When a surface O atom (bonded to 3 Hf, and to Hf of the adsorbate; 1.0 Å below the adsorbate-free surface's top heavy atom) beside the adsorbed product of the step (O)2Hf(C5H5)(NMe2)* + H2O → (O)2Hf(C5H5)(OH)* + HNMe2 (earlier: HfCp(NMe2)3 binds at O-H and loses NMe2 as HNMe2, then the grafted group loses NMe2 as HNMe2 to another O-H) on hydroxylated monoclinic HfO<sub>2</sub>(-111) surface (2.3 terminal OH/nm², 2.3 bridging OH/nm²) (coverage 0.76 per nm²) is calculated with PBEsol ΔSCF on r2SCAN+rVV10 geometries (remark: its lab check passed, but had no case like this; the product may have lower forms), the O 1s core-electron binding energy (CEBE) from the adsorbate-free substrate's vacuum level on a scale anchored to one measured line is 535.52 eV and the O 1s binding energy shift relative to the substrate peak is 0.17 eV.